Simulation summary

Crystal, System, Theory, Mean Ru-S bond length between added atoms and the substrate [Å]
S-adsorbed hcp Ru(0001) surface with one S adatom per surface cell, surface cell area 101 Å², DFT (r2SCAN), 2.30